Calculated properties

| compound | system | theory | remark | ⁷¹Ga quadrupolar coupling constant C_Q [MHz] |
|---|---|---|---|---|
| non-crystalline InGaZnO4 formed by cooling at 3 kelvin per picosecond | Ga atom (bonded to 5 O at 1.80 to 2.15 Å), defect-free, quenched sample 2 | LAK on r2SCAN geometries | such values missed their lab check; a learned potential made the glass | 13.7 |